First-principles data

[DFT-r2SCAN] In2Ir2Sr (I4/mmm): ħΩ_p = 4.4 eV, rms Fermi velocity √⟨v_F²⟩ = 0.66 ×10⁶ m/s, ħω_ln = 9.4 meV, ħω̄_2 = 12 meV, electron-phonon coupling constant λ times mean square phonon energy = 42 meV², energy below which phonons contribute 50% of the EPC constant λ = 8.7 meV
[DFT-PBEsol] Pt8Co (I4/mmm): plasma frequency of the majority-spin carriers = 4.9 eV, majority-spin density of states at the Fermi level = 0.53 per eV per atom, electron-phonon coupling strength in the majority-spin channel = 0.30, electron–phonon transport coupling constant λtr for majority-spin carriers = 0.30, minority-spin plasma energy = 4.2 eV, minority-spin density of states at the Fermi level = 1.02 per eV per atom
[PBEsol+SOC] Ir (P63/mmc): ħω_p,a = 8.2 eV, plasma energy along the c axis = 7.0 eV
[DFT-r2SCAN] Co2LaB2 (I4/mmm): ħΩ_p = 3.8 eV, rms Fermi velocity √⟨v_F²⟩ = 0.43 ×10⁶ m/s, N_↑(EF) + N_↓(EF) = 0.40 per eV per atom, dimensionless electron–phonon coupling (EPC) strength λ = 0.34, transport electron-phonon coupling constant = 0.34, phonon energy at 50% of the integrated transport EPC strength λtr = 20 meV
[DFT-r2SCAN] Zr2Sc (Cmcm): ħΩ_p = 3.1 eV, rms Fermi velocity √⟨v_F²⟩ = 0.33 ×10⁶ m/s, N_↑(EF) + N_↓(EF) = 0.80 per eV per atom, dimensionless electron–phonon coupling (EPC) strength λ = 0.43, transport electron-phonon coupling constant = 0.45, phonon energy at 50% of the integrated transport EPC strength λtr = 17 meV
[DFT-r2SCAN] L12 Pd3Y (Pm-3m): ħΩ_p = 4.7 eV, rms Fermi velocity √⟨v_F²⟩ = 0.74 ×10⁶ m/s, ħω_ln = 14 meV, ħω̄_2 = 16 meV, electron-phonon coupling constant λ times mean square phonon energy = 28 meV², energy below which phonons contribute 50% of the EPC constant λ = 14 meV
[PBEsol+SOC] C15 BiAu2: ħΩ_p = 3.9 eV, rms Fermi velocity √⟨v_F²⟩ = 0.71 ×10⁶ m/s, N_↑(EF) + N_↓(EF) = 0.23 per eV per atom, dimensionless electron–phonon coupling (EPC) strength λ = 0.56, transport electron-phonon coupling constant = 0.57, phonon energy at 50% of the integrated transport EPC strength λtr = 5.3 meV
[PBEsol+SOC] AuPdYSi2 (I-4m2): ħΩ_p = 5.3 eV, rms Fermi velocity √⟨v_F²⟩ = 0.78 ×10⁶ m/s, N_↑(EF) + N_↓(EF) = 0.31 per eV per atom, dimensionless electron–phonon coupling (EPC) strength λ = 0.32, transport electron-phonon coupling constant = 0.33, phonon energy at 50% of the integrated transport EPC strength λtr = 14 meV